Simulation summary

| Formula | Functional | Remark | Base-10 logarithm of the desorption rate constant in s⁻¹ at 200 °C | Base-10 logarithm of the desorption rate constant in s⁻¹ at 300 °C | Base-10 logarithm of the desorption rate constant in s⁻¹ at 400 °C |
|---|---|---|---|---|---|
| H2O(ads) on hex. MoSi2(10-11) (Si-term.) | detailed balance with unit sticking on optB88-vdW//rev-vdW-DF2 | the same calculation in rev-vdW-DF2 missed its lab check on binding energies | 12.1 | 12.7 | 13.0 |
| O2 on the (211) surface of rhodium | detailed balance with unit sticking on RPBE//rev-vdW-DF2 | the same calculation in rev-vdW-DF2 missed its lab check on binding energies; some starts fell apart, so it may be short-lived | -0.4 | 2.5 | 4.5 |
| MoF3 on the (321) surface of molybdenum | detailed balance with unit sticking on r²SCAN+rVV10//rev-vdW-DF2 | the same calculation in rev-vdW-DF2 missed its lab check on binding energies; some starts fell apart, so it may be short-lived | -37.3 | -27.6 | -20.9 |
| CH3Cl on the (0001) surface of ruthenium | detailed balance with unit sticking on rev-vdW-DF2 | this method missed its lab check on binding energies | 8.7 | 9.8 | 10.5 |